Compound & Space group & Case & Theory & Result \\
\hline
AlNi₂Mg & P4/mmm & - & MACE-MPA-0 (machine-learned potential) & C44 84.50 GPa; Poisson's ratio (Hill) 0.298; isotropic aggregate VP 5.811 km/s; shear sound speed (polycrystalline) 3.116 km/s; Debye temperature derived from elastic moduli 440.5 K \\
MoHfGe & Pnma & +1% biaxial strain in the (010) plane, other dimensions held & r2SCAN meta-GGA & lowest ω_opt(Γ) (< 0 if imaginary) 82.11 cm⁻¹ \\